Simulation summary

According to DFT-r2SCAN, Pd3AuInSn (P3m1, No. 156) has a D(E) averaged from about 0.4 eV below to about 0.4 eV above EF of 0.362 states/eV per atom.
At the DFT-PBE level, a neutral Ta vacancy in TiTaAgAl3 (Amm2, No. 38) (36-atom supercell) shows a D(E) averaged from about 0.4 eV below to about 0.4 eV above EF of 0.525 states/eV per atom.
According to PBE+D3, AlInGa2N2As2 (Pmm2) has a D(E) averaged from about 0.4 eV below to about 0.4 eV above EF of 0.145 states/eV per atom.
At the DFT-PBEsol level, a neutral vanadium vacancy in VO2(R) (24-atom supercell) shows a D(E) averaged from about 0.4 eV below to about 0.4 eV above EF of 0.329 states/eV per atom, a spin polarization near the Fermi level of 52.26 %, a total spin moment ms of the cell of 2.928 μB and a largest atomic spin magnetic moment of 0.561 μB.
According to DFT-PBEsol, WTi3O8 (Cmmm, No. 65) (remark: doubtful) has a D(E) averaged from about 0.4 eV below to about 0.4 eV above EF of 0.487 states/eV per atom.
According to DFT-PBEsol, ReMo2O9 (P-3m1, No. 164) has a D(E) averaged from about 0.4 eV below to about 0.4 eV above EF of 0.136 states/eV per atom.
According to DFT-PBE, Nb3CoNi7 (Cm, No. 8) has a D(E) averaged from about 0.4 eV below to about 0.4 eV above EF of 0.683 states/eV per atom and an energy relative to the composition-weighted average of Nb3Co8 and Nb3Ni8 in their C2/m forms of -5.125 meV atom⁻¹.
At the DFT-PBEsol level, a substitutional P impurity at the N site (next to 3 Ta and 3 W) in TaW2CN2 (Cm, No. 8) (doped with 8.33% phosphorus) shows a D(E) averaged from about 0.4 eV below to about 0.4 eV above EF of 0.279 states/eV per atom.
At the MS2 level, InMn2AlGe2 (P4mm) shows a D(E) averaged from about 0.4 eV below to about 0.4 eV above EF of 0.303 states/eV per atom, a spin polarization near the Fermi level of 1.96 % and a largest atomic spin magnetic moment of 1.978 μB.
According to DFT-PBE, TaSiC2 (P3m1) has a D(E) averaged from about 0.4 eV below to about 0.4 eV above EF of 0.407 states/eV per atom.
At the DFT-PBEsol level, a neutral vanadium vacancy in alpha-Sr2VO4 (I4/mmm, No. 139) (35-atom supercell) (remark: doubtful: the average over energy may be far from the value at the Fermi level itself, and can even change the other way) shows a D(E) averaged from about 0.4 eV below to about 0.4 eV above EF of 0.018 states/eV per atom.
At the DFT-PBEsol level, a neutral Cu vacancy (next to 2 Ag, 7 Al and 3 Cu) in AgCu4Al5 (Cm, No. 8) (30-atom supercell) shows a D(E) averaged from about 0.4 eV below to about 0.4 eV above EF of 0.213 states/eV per atom.
At the DFT-PBEsol level, ordered Sn0.2Ge0.8 (Cm, No. 8) shows a D(E) averaged from about 0.4 eV below to about 0.4 eV above EF of 0.063 states/eV per atom.
At the DFT-PBE level, TiNbSi4 (P2_1/m, No. 11) shows a D(E) averaged from about 0.4 eV below to about 0.4 eV above EF of 0.394 states/eV per atom.
At the DFT-PBE level, neutral O at an interstitial site in ZnPb (Pm-3m, No. 221) (32-atom supercell) shows a D(E) averaged from about 0.4 eV below to about 0.4 eV above EF of 0.449 states/eV per atom.
According to DFT-PBE, neutral O at an interstitial site in Ta3Sb (Pm-3n, No. 223) (32-atom supercell) has a D(E) averaged from about 0.4 eV below to about 0.4 eV above EF of 0.485 states/eV per atom.
At the optB86b-vdW level, Fe4Co3Pd (Im-3m, No. 229) (remark: doubtful) shows a D(E) averaged from about 0.4 eV below to about 0.4 eV above EF of 0.995 states/eV per atom and a spin polarization near the Fermi level of -67.24 %.
According to optB88-vdW, a neutral S vacancy in a sheet of NbS2 (36-atom supercell) has a D(E) averaged from about 0.4 eV below to about 0.4 eV above EF of 0.553 states/eV per atom.
At the DFT-PBE level, ordered Hf0.875Zr0.125C (P4/mmm, No. 123) shows a D(E) averaged from about 0.4 eV below to about 0.4 eV above EF of 0.137 states/eV per atom, a G_Hill of 182.8 GPa, a Hill-averaged Young's modulus of 436.9 GPa, an elastic stiffness constant C11 of 507.1 GPa, an elastic stiffness constant C12 of 106.5 GPa and an elastic stiffness constant C13 of 103.0 GPa.
According to DFT-PBE, MoNbSe4 (P-6m2, No. 187) has a D(E) averaged from about 0.4 eV below to about 0.4 eV above EF of 0.396 states/eV per atom.
At the vdW-DF-cx level, a substitutional Bi impurity at the Nb site in NbWSe3Te (P3m1, No. 156) (sublattice concentration 1/4) shows a D(E) averaged from about 0.4 eV below to about 0.4 eV above EF of 0.420 states/eV per atom.
At the PBE+SOC level, a sheet of NbMoS2Se2 (remark: doubtful) shows a D(E) averaged from about 0.4 eV below to about 0.4 eV above EF of 0.500 states/eV per atom.
According to vdW-DF-cx, a neutral S-on-Se antisite (next to 3 Ta) in TaMoS2Se2 (P3m1) (24-atom cell) has a D(E) averaged from about 0.4 eV below to about 0.4 eV above EF of 0.354 states/eV per atom.
At the DFT-PBE level, Ca4AlBi (P4mm, No. 99) (remark: doubtful) shows a D(E) averaged from about 0.4 eV below to about 0.4 eV above EF of 0.690 states/eV per atom.
At the rev-vdW-DF2 level, tetragonal FeTe (P4/nmm) shows a D(E) averaged from about 0.4 eV below to about 0.4 eV above EF of 0.779 states/eV per atom, a spin polarization near the Fermi level of 1.69 % and a largest atomic spin magnetic moment of 1.957 μB. As measured, it has an ordered moment of 2.3 μB (for Fe, approximate).
According to DFT (LDA), TaMo2ReS8 (Pmm2, No. 25) has a D(E) averaged from about 0.4 eV below to about 0.4 eV above EF of 0.369 states/eV per atom.
At the DFT-PBEsol level, neutral Al on the Nb site in NbWAl6 (Cmmm, No. 65) (32-atom supercell) shows a D(E) averaged from about 0.4 eV below to about 0.4 eV above EF of 0.362 states/eV per atom.
At the DFT-PBEsol level, neutral H at an interstitial site in NiAs-type NiTe (P6_3/mmc, No. 194) (32-atom supercell) shows a D(E) averaged from about 0.4 eV below to about 0.4 eV above EF of 0.588 states/eV per atom.
According to DFT-PBE, a substitutional Ti impurity at the Hf site in MoSi2-type Hf2Cu (sublattice concentration 1/18) has a D(E) averaged from about 0.4 eV below to about 0.4 eV above EF of 0.612 states/eV per atom.
At the DFT-PBEsol level, a substitutional Sc impurity at the Ti site in a sheet of TiSe2 (doped with 14.3% scandium) shows a D(E) averaged from about 0.4 eV below to about 0.4 eV above EF of 0.220 states/eV per atom.
According to PBE+SOC, a substitutional Y impurity at the Zr site in a sheet of ZrSeTe (doped with 8.33% yttrium) has a D(E) averaged from about 0.4 eV below to about 0.4 eV above EF of 0.221 states/eV per atom.
At the DFT-r2SCAN level, a substitutional N impurity at the C site in rock-salt VC (sublattice concentration 1/16) shows a D(E) averaged from about 0.4 eV below to about 0.4 eV above EF of 0.527 states/eV per atom.